Simulation summary

| Crystal | Case | Functional | Remark | Result |
|---|---|---|---|---|
| Si(111) terminated with one Cl per outermost Si atom | etch step (*Si)2SiCl2 + F(g) → (*Si)SiCl2F + *Si• (F• breaking the Si-Si back bond; once the site has reacted with 1 Cl2), 1.15 nm² slab cell | RPBE//r²SCAN+rVV10 | not checked against measurements; an adsorbed atom starts beneath the surface; includes the strain of a crowded layer | adsorption energy before reaction (negative if bound) -0.54 eV |
| OH-terminated α-cristobalite SiO₂(101) (4.9 single silanols/nm²) | etch step (*CH2)2(*O)SiF + HF(g) → (*CH2)(*O)SiF2 + *CH3 (HF breaking the Si-C back bond; CH2 in place of two of the site's O neighbours), 1.63 nm² slab cell | ωB97M-V//r²SCAN+rVV10 | not checked against measurements | adsorption energy before reaction (negative if bound) -0.62 eV; reaction energy (from the separated reactants to the product) -0.97 eV |